First-principles data

formula  space group  case  functional  remark  result
orthorhombic Mg$_{2}$SSe  #59  -  r²SCAN  -  theoretical band gap 2.61 eV
monoclinic aluminum thiophosphate (AlPS$_{4}$)  #12  -  BLYP+D3  -  hole mass (harmonic mean over directions) 1.152 m_e
rhombohedral La$_{2}$CuAl$_{6}$Si$_{4}$  #166  (10$\bar{1}$1)-oriented surface, 3.6 Å thick layer  WC  -  theoretical band gap 0.00 eV
trigonal MgCd$_{7}$S$_{8}$  #156  Cd-site Ag (site 2 of 3), 1 out of 14  r²SCAN  doubtful: the moment doesn't fit the electron count, so bands are partly filled on this k-mesh  net spin moment of the cell 0.816 μB; largest spin moment on one atom 0.165 μB
Pb$_{4}$CdTe$_{5}$  -  thin (100)-oriented layer, slab thickness ca. 8 Å, Miller indices {322} referred to the underlying cubic lattice  HISS  -  theoretical smallest direct gap 1.126 eV
tetragonal Ti$_{4}$NbRu$_{5}$  #123  (1 1 0)-oriented surface, 8.7 Å thick layer  r2SCAN+SOC  doubtful: it includes the strain energy of another functional's geometry  surface energy 2.63 J/m²
MnNi3Te4  P-43m  -  GGA-PBEsol  not the ground state; doubtful: the run may have ended in a false, metastable or unconverged electronic or spin state  magnetic moment 0.30 μB per atom
Na2Pb2S3  P-1  Sb substituting for Pb, 1 in 10  HSE  -  theoretical widest gap near the Fermi level 1.633 eV; theoretical gap between filled and empty levels 0.000 eV
monoclinic Y$_{6}$CSe$_{3}$S$_{2}$  #12  -  GGA-PBEsol  -  density of states within about 0.4 eV of the Fermi level 0.344 states/eV per atom
BaMgLa2O5  Immm  -  MACE-MPA-0 (machine-learned potential)  -  volume 15.8 Å³ per atom
tetragonal Pt$_{9}$Sn$_{2}$Bi  #123  neutral Sn vacancy defect, supercell size: 24 atoms  optPBE-vdW  -  density of states within about 0.4 eV of the Fermi level 0.564 states/eV per atom
Ta4Ir  I4/m  Cu substituting for Ir, 1 in 5  DFT-LDA  -  density of states within about 0.4 eV of the Fermi level 0.731 states/eV per atom
TaNbWSi6  Fmm2  -  MS0  -  density of states within about 0.4 eV of the Fermi level 0.250 states/eV per atom
monoclinic LaYCrN$_{4}$  #11  (1 0 0)-oriented surface, 10.5 Å thick layer  HSE  -  ionization energy 5.79 eV
monoclinic Hf$_{4}$ZrS$_{5}$Se$_{5}$  #8  atomically thin sheet, 2 ML  mBEEF  doubtful  ionization energy 6.31 eV
CsAsF4  C2  (100) surface, 7.6 Å film  HSE  -  theoretical band gap 6.26 eV
tetragonal strontium orthostannate (Sr$_{2}$SnO$_{4}$)  #138  Sn-site Ta, 1 out of 4  GGA-PBEsol  -  lattice constant a 5.814 Å; lattice constant c 12.40 Å; mean distance from the doped site to its 6 nearest neighbours 2.001 Å; change in volume per atom 1.294 %
trigonal In$_{5}$GaP$_{2}$As$_{4}$  #156  neutral In antisite on the P site (next to 4 In), supercell size: 36 atoms  GGA-PBEsol  doubtful  net spin moment of the cell 0.257 μB; largest spin moment on one atom 0.041 μB
orthorhombic Sc$_{4}$AsSb$_{3}$  #65  As-site Ge, 1 out of 4  HSE  doubtful: it includes the strain energy of another functional's geometry  substitution energy 1.70 eV
orthorhombic aluminium selenide (Al$_{2}$Se$_{3}$)  #44  (1 1 0)-oriented surface, 18.1 Å thick layer  r²SCAN  -  surface energy 0.45 J/m²
trigonal magnesium carbonate (MgCO$_{3}$)  #150  -  HSE  -  theoretical widest gap near the Fermi level 6.973 eV; theoretical gap between filled and empty levels 6.973 eV
Ir$_{2}$In$_{5}$  -  thin (001)-oriented layer, approximately 11 Å thick  GGA-PBEsol  -  lattice constant a 5.245 Å; lattice constant b 14.21 Å; mean distance to the nearest neighbour 2.642 Å; height between the outermost atoms 10.88 Å
monoclinic YMoAs$_{3}$  #11  -  GGA-PBEsol  -  formation energy -0.18 eV per atom
tetragonal Fe$_{4}$Pt$_{5}$Pd  #123  -  EAM (force field)  -  bulk modulus 218 GPa